Calculated properties

Within optB88-vdW//r2SCAN+rVV10, the reaction [CO2]H* + RuO4 → [CO2]ORuO2(OH)* at a full inhibitor layer of HCOOH (bound by HCOOH + OH* → CHO2* + H2O; 4.1 per nm²), less one molecule per cell, on OH-terminated amorphous SiO₂ (4.1 OH nm⁻²) (1.45 nm² surface unit cell) (remark: not checked against measurements; one patch of a glass that a learned potential made; the reference layer relaxed to a lower form; the slab has a lower form) is found to have an ETS − E(separated reactants) of 0.11 eV, a surface reaction barrier starting from the adsorbed state of 0.86 eV and an energy of the adsorbed products relative to the separated reactants of -1.58 eV.

The reaction Ru(EtCp)2 → C14H17Ru* + H* (by C-H scission; Ru(EtCp)2 = bis(ethylcyclopentadienyl)ruthenium) at a full inhibitor layer of bis(dimethylamino)dimethylsilane (bound by SiMe2(NMe2)2 → SiC4H12N* + C2H6N*; 1.3 per nm²) on bare W(110) (1.48 nm² cell) was studied in optB88-vdW//r2SCAN+rVV10 (remark: not checked against measurements; an unconfirmed saddle; the inhibitors move aside, over an unknown barrier), where its ETS − E(separated reactants) equals 0.71 eV, its surface reaction barrier starting from the adsorbed state equals 1.62 eV and its transition-state energy difference between the inhibited and uninhibited surfaces (inhibited − uninhibited, each at its best site) equals 3.83 eV.

Within optB88-vdW//r2SCAN+rVV10, the reaction N-H* + HfCl4 → N-HfCl3* + HCl at a full inhibitor layer of benzoic acid (bound by PhCOOH + NH2* → C7H5O2* + NH3; 4.3 per nm²), less one molecule per cell, on NH₂/NH-terminated amorphous Si₃N₄ (4.3 NH₂/nm², 4.3 NH/nm²) (1.16 nm² surface unit cell) (remark: not checked against measurements; its edge-sharing tetrahedra may be unusually reactive; one patch of a glass that a learned potential made; the slab has a lower form) is found to have an ETS − E(separated reactants) of 0.99 eV, a surface reaction barrier starting from the adsorbed state of 1.75 eV, a transition-state energy difference between the inhibited and uninhibited surfaces (inhibited − uninhibited, each at its best site) of 2.21 eV, an energy of the adsorbed products relative to the separated reactants of 0.84 eV and an overall energy change of reaction from isolated reactants to isolated products of 0.45 eV.

Within ωB97M-V//r2SCAN+rVV10, the reaction O-H* + Ru(cymene)(chd) → O-Ru(chd)(cymene·H)* (Ru(cymene)(chd) = (1,3-cyclohexadiene)(p-cymene)ruthenium) on amorphous Al2O3 with 7.2 OH per nm² (1.11 nm² cell) (remark: r2SCAN+rVV10 missed its lab check on barriers; a lower path may exist; an approximate top, which may be no true saddle; crowded by its periodic images; one patch of a glass that a learned potential made; the slab has a lower form) is found to have an ETS − E(separated reactants) of 0.91 eV.

The reaction Ru(tmm)(CO)3 → Ru(tmm)(CO)2* + CO* (Ru(tmm)(CO)3 = tricarbonyl(trimethylenemethane)ruthenium) at a full inhibitor layer of pyridine (bound by pyridine → pyridine*; 2.5 per nm²), less one molecule per cell, on clean Ru(0001) (1.57 nm² surface unit cell) was studied in optB88-vdW//r2SCAN+rVV10 (remark: not checked against measurements), where its ETS − E(separated reactants) equals -3.00 eV, its transition-state energy difference between the inhibited and uninhibited surfaces (inhibited − uninhibited, each at its best site) equals 0.15 eV and its energy of the adsorbed products relative to the separated reactants equals -3.03 eV.

The reaction [C5H7O2]* + Mo(C6H6)2 → [C5H7O2]Mo(C6H6)* + C6H6 at a full inhibitor layer of acetylacetone (enol) (bound by Hacac → C5H7O2* + ½ H2; 3.4 per nm²) on bare TiN(100) (1.78 nm² cell) was studied in optB88-vdW//r2SCAN+rVV10 (remark: not checked against measurements; a higher saddle may lie on the way; a spectator ligand has slipped on or left its metal; a structure isn't fully relaxed; an unconfirmed saddle), where its ETS − E(separated reactants) equals 3.25 eV.

Within optB88-vdW//r2SCAN+rVV10, the reaction [C6H5N]H* + Hf(NEtMe)4 → [C6H5N]Hf(NEtMe)3* + HNEtMe (Hf(NEtMe)4 = tetrakis(ethylmethylamido)hafnium) at a full inhibitor layer of aniline (bound by aniline + OH* → C6H6N* + H2O; 4.2 per nm²), less one molecule per cell, on OH-terminated amorphous HfO₂ (6.7 OH nm⁻²) (1.19 nm² surface unit cell) (remark: not checked against measurements; one patch of a glass that a learned potential made) is found to have an ETS − E(separated reactants) of -0.28 eV, an energy of the adsorbed products relative to the separated reactants of -0.30 eV and an overall energy change of reaction from isolated reactants to isolated products of -0.05 eV.

Within HSE06-D3(BJ)//r2SCAN+rVV10, the reaction O-H* + HfCpCl3 → O-Hf(C5H5)Cl2* + HCl (HfCpCl3 = trichloro(cyclopentadienyl)hafnium) on hydroxylated monoclinic ZrO2(-111), with 4.5 bridging OH per nm² (1.33 nm² cell) (remark: r2SCAN+rVV10 missed its lab check on barriers; a higher saddle may lie on the way; an unconfirmed saddle) is found to have an ETS − E(separated reactants) of -1.68 eV.